PBEsol predicts that NiTa2O6 (nickel tantalate) [P-1, No. 2] (under biaxial strain of +1% in the (001) plane) has a net magnetic moment of 0.22 μB/atom.

PBE gives Pt8In2Se [P4/mmm, No. 123] a volume of 17.3 Å³/atom.